First-principles data

gas-phase reaction Al(N(CH3)2)2Cp → Al(CH3NCH2)Cp + HN(CH3)2 / r2SCAN-D4//PBE0-D3(BJ) (remark: the same calculation in ωB97M-V missed its lab check on main-group barriers; the saddle lies below the separated products) / activation enthalpy at 298 K (one step): 196.5 kJ/mol
gas-phase abstraction Al(CH3CH(CH3)O)(CH3)2 + CH3 → Al(CH3CH(CH3)O)(CH2)(CH3) + CH4 / PW6B95-D3(BJ)//ωB97X-D3(BJ) (remark: the same calculation in ωB97M-V missed its lab check on activation energies) / activation enthalpy at 298 K (from separated reactants, doublet path): 36.2 kJ/mol
the gas-phase silylation MoO2F2 + Si2H6 → MoO2(SiH3)F + SiH3F / r2SCAN-D4//ωB97X-D3(BJ) (remark: not checked against measurements) / activation enthalpy at 298 K (from separated reactants, singlet path): 118.6 kJ/mol
gas-phase reaction NbEt5 + H2O → NbEt4(OH) + C2H6 / CCSD(T)//PBE0-D3(BJ) (remark: not checked against measurements; the barrier from the reactants' complex may be much higher) / activation enthalpy at 298 K (one step, from separated reactants): 23.6 kJ/mol
gas-phase reaction InCl2(OEt) → InCl2(OH) + C2H4 / CCSD(T)//PBE0-D3(BJ) (remark: not checked against measurements) / activation enthalpy at 298 K (one step): 250.7 kJ/mol
gas-phase reaction SnH3(NMe2) → SnH4 + MeN=CH2 / ωB97M-V//PBE0-D3(BJ) (remark: not checked against measurements) / activation enthalpy at 298 K (one step): 262.8 kJ/mol / Gibbs energy of activation at 298 K and 1 bar (one step): 264 kJ/mol / Gibbs energy of activation at 500 K and 1 bar (one step): 264 kJ/mol / Gibbs energy of activation at 700 K and 1 bar (one step): 265 kJ/mol
gas-phase reaction AlH2(Me-amd) → AlH(CH3NC(CH2)NCH3) + H2, Me-amd: N,N'-dimethylacetamidinate / optB88-vdW//PBE0-D3(BJ) (remark: the same calculation in ωB97M-V missed its lab check on main-group barriers) / activation enthalpy at 298 K (one step): 191.7 kJ/mol
gas-phase reaction CH3CH2SH + Si(NH2)4 → NH3 + Si(NH2)3(SCH2CH3), second reactant: a molecular model of an amino group; surface modeled: silicon nitride / PW6B95-D3(BJ)//ωB97X-D3(BJ) (remark: not checked against measurements; part of the path wasn't followed, so the barrier may be higher) / activation enthalpy at 298 K (from separated reactants, singlet path): 76.4 kJ/mol
the gas-phase reaction SiCl4 + H2S → SiCl3(SH) + HCl / ωB97M-V//PBE0-D3(BJ) (remark: not checked against measurements; the barrier from the reactants' complex may be much higher) / activation enthalpy at 298 K (one step, from separated reactants): 161.9 kJ/mol / Gibbs energy of activation at 298 K and 1 bar (one step, from separated reactants): 202 kJ/mol / Gibbs energy of activation at 500 K and 1 bar (one step, from separated reactants): 230 kJ/mol / Gibbs energy of activation at 700 K and 1 bar (one step, from separated reactants): 258 kJ/mol
gas-phase reaction SiH3(NsBu2) + NH3 → SiH2(NH2)(NsBu2) + H2 / PBE0-D3(BJ) (remark: not checked against measurements; the barrier from the reactants' complex may be much higher) / activation enthalpy at 298 K (one step, from separated reactants): 136.3 kJ/mol / activation entropy at 298 K and 1 bar (one step, from separated reactants): -165 J/(mol K)